Simulation summary

PtS2 (space group Fd-3m), V_Pt⁰ center, 24-atom cell, S-rich / WC (remark: doubtful: it includes the strain energy of another functional's geometry) / energy of formation: 2.74 eV
LaYGa2Al2 (space group P-3m1), V_Al⁰ center, 24-atom cell, from the pure elements / r2SCAN meta-GGA / energy of formation: 1.76 eV